Q: What does HSE06 give for LuAsO4 (lutetium arsenate) (space group I41/amd)?
A: The calculated lowest direct bandgap is 5.98 eV.

When SbI3 (R-3) is measured, the highest zone-centre phonon is 177 cm⁻¹ (powder, Au mode, dispersed in Nujol, infrared absorption).
Q: What does r²SCAN+rVV10 give for SbI3 (antimony triiodide) (space group C2/m) (remark: without LO-TO splitting)?
A: The highest Γ-point phonon frequency is 188 cm^-1.

Task: estimate the r²SCAN+rVV10, from the optical spectrum result for C15 YPt2.
Answer: free-carrier plasma energy 3.75 eV

Task: estimate the PBEsol, quasi-harmonic to first order result for Mg3V6C2N6 (space group P-31m).
Answer: orientationally averaged linear TEC α at T = 300 K (GGA-PBEsol) 7.7 ×10⁻⁶ K⁻¹, mean linear CTE (300–1000 K, PBEsol) 9.8 ×10⁻⁶ K⁻¹, PBEsol Grüneisen parameter γ at 300 K 1.49 and αV BT (300 K, PBEsol) 4.72 MPa/K

Q: What does r2SCAN give for Rh6CdAs4 (space group P-6m2)?
A: The V/N is 15.3 Å³ per atom.

Q: What does DD-r²SCANH with spin-orbit coupling give for LiAsP2O7 (space group P1)?
A: The difference between the lowest direct and fundamental band gaps (E_dir − Eg) in DD-r2SCANH is 0.02 eV.

Q: What does r2SCAN give for LiNiSb (space group P4/nmm)?
A: The total magnetic moment per atom is 0.00 μB/atom.

Q: What does r2SCAN give for Ta4Ni3H (space group Amm2)?
A: The V/N is 13.1 Å³ per atom.

Task: estimate the r²SCAN+rVV10 with independent particles and HSE06's gap result for NbTeCl (space group R3m) (gap: HSE06, wavelength: 589, thickness: 500).
Answer: difference in optical absorption threshold between polarizations 0.13 eV, optical absorption coefficient α at 589 nm 2.44 per μm, theoretical maximum solar cell efficiency for a film 500 nm thick 14.4 % and ion-clamped dielectric constant within the independent-particle approximation (IPA) 11.16

Q: What does HSE06 give for Li2ZnF4 (space group Cmmm)?
A: The calculated band gap is 7.62 eV.

Q: What does r²SCAN+rVV10 give for Ca2NiIrN2 (space group P42/mnm)?
A: The spectral bandwidth of optical hyperbolicity is 0.22 eV, the chroma in the L*a*b* color space is 7, the L* colour parameter is 71, the red–green coordinate a* is 1, the b* is 7 and the lowest plasma energy Ep over electric-field directions is 1.67 eV.

Q: What does r²SCAN+rVV10 give for Na2SnBi (space group P4/mmm)?
A: The V/N is 26.6 Å³ per atom.